{"formula": "rock-salt ScP", "sg": "Fm-3m", "case": "Hf substituting for Sc, 1 in 16", "xc": "SevenNet-0 (machine-learned potential)", "substitution energy [eV]": 0.30}
{"formula": "(001)-oriented FePtSi2 surface", "sg": "P2_1", "case": "slab thickness = 14.0 Å", "xc": "GGA-PBE", "remark": "doubtful: it includes the strain energy of another functional's geometry", "surface energy [J/m2]": 1.58}
{"formula": "Na2ClBr", "sg": "R-3m", "case": "neutral Na vacancy (VNa), simulation box of 28 atoms", "xc": "DFT-LDA", "remark": "doubtful: the moment doesn't fit the electron count, so bands are partly filled on this k-mesh", "net spin moment of the cell [μB]": 0.789, "largest spin moment on one atom [μB]": 0.103}
{"formula": "Pb3Sn2Se3S2", "sg": "Cm", "xc": "PET-OMat-S (machine-learned potential)", "volume [Å³/atom]": 28.3}
{"formula": "(010)-oriented YIn2N3 surface", "sg": "Immm", "case": "slab thickness = 9.6 Å", "xc": "PBE+rVV10L", "calculated band gap [eV]": 0.46}
{"formula": "MnP-type PdSi", "sg": "Pnma", "xc": "GGA-PBEsol", "density of states at the Fermi level [states/eV per atom]": 0.229}
{"formula": "Ru2CoSn", "sg": "Fm-3m", "xc": "WC", "magnetic moment [μB/atom]": 0.66}
{"formula": "In3Al5P8", "sg": "Cm", "case": "Ge-on-Al substitution (GeAl) (site 4 of 5), 1 of 10 replaced", "xc": "r2SCAN meta-GGA", "remark": "doubtful: it includes the strain energy of another functional's geometry", "substitution energy [eV]": 2.25}
{"formula": "Sn4S3Se3Te2", "sg": "Pm", "xc": "GGA-PBEsol", "formation energy [eV/atom]": -0.30}
{"formula": "marcasite RuP2", "case": "Mn-on-Ru substitution (MnRu), 1 of 8 replaced", "xc": "r2SCAN+rVV10", "net spin moment of the cell [μB]": 1, "largest spin moment on one atom [μB]": 1.201}
{"formula": "(11-20)-oriented PbAl2HfO6 surface", "sg": "P-3m1", "case": "slab thickness = 5.2 Å", "xc": "CHGNet 0.3.0 (machine-learned potential)", "surface energy [J/m2]": 0.50}
{"formula": "CoNi3GeSi3", "sg": "Pm", "xc": "DFT-LDA", "density of states within about 0.4 eV of the Fermi level [states/eV per atom]": 0.295}
{"formula": "NaLi3Cu4O4", "sg": "Imm2", "xc": "GGA-PBEsol", "remark": "doubtful", "hole mass (harmonic mean over directions) [m_e]": 5.770}
{"formula": "BiBr3", "sg": "C2/m", "case": "freestanding sheet, 2L", "xc": "rev-vdW-DF2", "electron affinity [eV]": 4.46}
{"formula": "(11-20)-oriented In2PSb surface", "sg": "P3m1", "case": "slab thickness = 6.6 Å", "xc": "GGA-PBEsol", "electron affinity [eV]": 4.40}
{"formula": "(010)-oriented C54 TiSi2 surface", "sg": "Fddd", "case": "slab thickness = 8.3 Å", "xc": "revPBE", "remark": "doubtful: it includes the strain energy of another functional's geometry", "surface energy [J/m2]": 1.74}
{"formula": "PtS2", "sg": "P-3m1", "case": "freestanding sheet, 2L", "xc": "HSE06 hybrid DFT", "ionization potential [eV]": 6.08}
{"formula": "P-AuBr", "xc": "revTPSS", "remark": "doubtful", "hole mass (harmonic mean over directions) [m_e]": 0.687}
{"formula": "(110)-oriented Cu2HgZn surface", "sg": "Pmmm", "case": "slab thickness = 6.4 Å", "xc": "GGA-PBEsol", "surface energy [J/m2]": 1.05}
{"formula": "(0001)-oriented corundum-type In2O3 surface", "sg": "R-3c", "case": "slab thickness = 7.3 Å", "xc": "PBEsol+D3(BJ)", "calculated band gap [eV]": 1.61, "experimental value": "bulk In2O3 (corundum (α), R-3c): optical gap = 3.7 eV"}
{"formula": "GeSn2S3Se3", "sg": "Cm", "xc": "r2SCAN+rVV10", "volume [Å³/atom]": 23.6}
{"formula": "(0001)-oriented beta-Sn3N4 surface", "case": "slab thickness = 6.9 Å", "xc": "GGA-PBEsol", "surface energy [J/m2]": 1.38}
{"formula": "(11-20)-oriented Ga2TeSe surface", "sg": "R-3m", "case": "slab thickness = 7.9 Å", "xc": "PET-OMat-S (machine-learned potential)", "surface energy [J/m2]": 0.14}
{"formula": "Fe3PtPd2", "sg": "P4/mmm", "case": "(110) surface, 3.8 Å film", "xc": "PET-OMat-S (machine-learned potential)", "surface energy [J/m2]": 1.91}